Computed values

Within r²SCAN+rVV10, antipolar orthorhombic (Pbca) Hf0.5Zr0.5O2 with La on 3.12% of the cation sites, Al on 3.12% of the cation sites and compensating vacancies on 1.56% of the O sites (stress-free, one quasi-random Hf15Zr15LaAlO63 cell) (remark: not checked against measurements) is found to have a shortest edge of the pseudocubic cell of 5.012 Å, a middle edge of the pseudocubic cell of 5.074 Å and a longest edge of the pseudocubic cell of 5.233 Å.